MgZr3C2N2 (space group R-3m) was studied in r²SCAN, where its B_0 equals 205 GPa.